First-principles data

* Ti4GaSn (P-6m2), -4.5% equibiaxial strain in (11-20): r2SCAN cell length a 4.503 Å, lattice constant c 5.302 Å, density 6.540 g/cm3, average nearest-neighbor distance 2.604 Å, shortest Ga–neighbor distance in the first coordination shell 2.593 Å, largest Ga–ligand distance in the first coordination shell 3.011 Å
* Ba3Lu4O9 (R32): r2SCAN cell length a 5.999 Å, lattice constant c 24.89 Å, density 8.063 g/cm3, average nearest-neighbor distance 2.269 Å
* TlAsTe2 (R3m): HSE06 cell length a 4.186 Å, lattice constant c 24.50 Å, density 7.163 g/cm3, average nearest-neighbor distance 2.999 Å
* ordered Sn0.75Ge0.25O2 (Cmmm): r2SCAN cell length a 6.593 Å, b-axis lattice constant 6.621 Å, lattice constant c 6.244 Å, density 6.784 g/cm3, average nearest-neighbor distance 1.966 Å